WC in P-6m2, free-standing 1.28 nm thick (0001) film, 9 atomic layers, both faces W-terminated, with 6.8 N atoms/nm² adsorbed in an ordered layer on the top face by PBEsol on rescaled r²SCAN geometries (remark: not checked against measurements) => adsorption energy per N atom relative to ½ N2 (negative = bound, no ZPE) -1.98 eV
Al3Sc in Pm-3m, No. 221, freestanding 1.3 nm (110) film, 9 atomic layers, Al-terminated on both sides, ordered N adlayer of 4.2 atoms/nm² on the top surface by r2SCAN (remark: not checked against measurements) => adsorption energy per N atom relative to ½ N2 (negative = bound, no ZPE) -1.35 eV